With one-shot HSE06 on r²SCAN+rVV10 orbitals and geometries, we obtain for a free-standing (100) film of 6 cation layers cut from polar orthorhombic (Pca21) ZrO2 (polar axis c, 1×2 cell, bare, doped with 1 Ge for Zr per 51 Å² cell, dopants in the second cation layer) (remark: not checked against measurements; includes the doped film's leaving its phase; the k-mesh can miss a band edge) an ionisation energy (face near the dopants) of 8.35 eV, an ionisation energy (far face) of 8.40 eV, an electron affinity (face near the dopants) of 3.20 eV, an electron affinity (far face) of 3.24 eV and a calculated band gap (counting any surface states) of 5.16 eV.
With HSE06 on r²SCAN+rVV10 geometries, we obtain for an unsupported (100) nanosheet comprising 8 cationic layers of t-HfO₂ (P42/nmc) (orientation referred to a 3.6 Å × 3.6 Å × 5.2 Å cell, in-plane strain ε_xx = ε_yy = -1.5%, uncovered faces) (remark: not checked against measurements; the film left that phase as it relaxed, and what it became depends on the search; the k-mesh can miss a band edge) an ionisation energy (mean of both faces) of 6.53 eV, an electron affinity (mean of both faces) of 1.33 eV and a calculated band gap (counting any surface states) of 5.20 eV.
With one-shot HSE06 on r²SCAN+rVV10 orbitals and geometries, we obtain for a free-standing (110) slab of monoclinic (P21/c) ZrO₂ with 8 cation layers (double-sided HF adsorption, 1 per side per 39 Å² cell) (remark: this method missed its lab check; sensitive to the arrangement of H; the k-mesh can miss a band edge) an ionisation energy (from the bulk band edge, mean of both faces) of 8.38 eV.
With r²SCAN+rVV10, we obtain for a freestanding TiO₂ thin film with (110) surfaces and 4 cation layers derived from the orthorhombic α-PbO₂-type structure (Pbcn) (clean slab, indexed to a 4.5 × 5.5 × 4.9 Å bulk cell) (remark: not checked against measurements; the k-mesh can miss a band edge) an ionisation energy (mean of both faces) of 7.53 eV, an electron affinity (mean of both faces) of 4.54 eV and a calculated band gap (counting any surface states) of 2.99 eV.
Calculations on a freestanding rutile-type SnO₂ (P42/mnm) nanosheet with (100) faces and a thickness of 3 cation layers (zero adsorbate coverage) with HSE06 on r²SCAN+rVV10 geometries (remark: this method missed its lab check; the k-mesh can miss a band edge) yield an ionisation energy (from the bulk band edge, mean of both faces) of 9.17 eV.
Calculations on a freestanding (111)-oriented Hf₀.₅Zr₀.₅O₂ thin film 8 cation layers thick, cut from the ferroelectric orthorhombic Pca2_1 phase (polarization along the c axis, alternating Hf/Zr layers, per 45 Å² surface cell: 4 adsorbed H₂O per side, 1 H⁺ moved from the positive to the negative side) with one-shot HSE06 on r²SCAN+rVV10 orbitals and geometries (remark: not checked against measurements; some molecules are loosely bound and turn easily; sensitive to the arrangement of H; the k-mesh can miss a band edge) yield an ionisation energy (polarization's positive face) of 7.07 eV, an ionisation energy (polarization's negative face) of 5.81 eV, an electron affinity (polarization's positive face) of 1.70 eV, an electron affinity (polarization's negative face) of 0.44 eV and a calculated band gap (counting any surface states) of 5.36 eV.
Calculations on a free-standing (110) film of 10 cation layers cut from zinc blende (F-43m) AlN (clean slab, indexed to a 4.4 × 4.4 × 4.4 Å bulk cell) with HSE06 on r²SCAN+rVV10 geometries (remark: not checked against measurements; the k-mesh can miss a band edge) yield an ionisation energy (mean of both faces) of 6.38 eV, an electron affinity (mean of both faces) of 2.35 eV and a calculated band gap (counting any surface states) of 4.03 eV.
With r²SCAN+rVV10, we obtain for a freestanding (11-20)-oriented film of wurtzite GaN (P63mc, 10 cation layers thick) (double-sided HCl adsorption, 1 per side per 29 Å² cell) (remark: the same calculation in HSE06 missed its lab check; sensitive to the arrangement of H; the k-mesh can miss a band edge) an ionisation energy (from the bulk band edge, mean of both faces) of 7.19 eV.
With r²SCAN+rVV10, we obtain for a freestanding (001)-oriented Hf₀.₅Zr₀.₅O₂ thin film 6 cation layers thick, cut from the ferroelectric orthorhombic Pca2_1 phase (polar axis c, Hf and Zr in alternate planes, 1×2 cell, with 2 × (OH⁻ added on the positive face and H⁺ added on the negative face), doped with 2 Y for Hf and 1 O vacancy per 53 Å² cell, dopants in the outermost cation layer at the polarization's positive face) (remark: not checked against measurements; includes a lasting rearrangement of the host; sensitive to the arrangement of H; the k-mesh can miss a band edge) an ionisation energy (polarization's positive face) of 6.62 eV, an ionisation energy (polarization's negative face) of 5.53 eV, an electron affinity (polarization's positive face) of 2.77 eV, an electron affinity (polarization's negative face) of 1.68 eV and a calculated band gap (counting any surface states) of 3.85 eV.
With one-shot HSE06 on r²SCAN+rVV10 orbitals and geometries, we obtain for a free-standing (11-20) film of 6 cation layers cut from α (corundum, R-3c) Al2O3 (indexed on a 4.8 × 4.8 × 13.0 Å cell, with 1 × (O replaced by 2 F) on each face per 36 Å² cell) (remark: not checked against measurements; the k-mesh can miss a band edge) an ionisation energy (mean of both faces) of 8.98 eV, an electron affinity (mean of both faces) of 2.62 eV and a calculated band gap (counting any surface states) of 6.36 eV.
With r²SCAN+rVV10, we obtain for a freestanding (100)-oriented HfO₂ thin film 6 cation layers thick, cut from the ferroelectric orthorhombic Pca2_1 phase (polar axis c, 1×2 cell, bare, doped with 1 Al for Hf and 1 interstitial H per 51 Å² cell, dopants in the middle layers) (remark: not checked against measurements; the doped film is only metastable; the k-mesh can miss a band edge) an ionisation energy (face with the higher vacuum level) of 7.67 eV, an ionisation energy (face with the lower vacuum level) of 7.59 eV, an electron affinity (face with the higher vacuum level) of 3.36 eV, an electron affinity (face with the lower vacuum level) of 3.28 eV and a calculated band gap (counting any surface states) of 4.31 eV.